Calculated properties

MoSi2 (space group #139), B randomly substituted for Si, 3.2 per 100 lattice sites, or 5% of the Si sites by LDA on PBEsol geometries => N(EF) 0.13 states/(eV atom)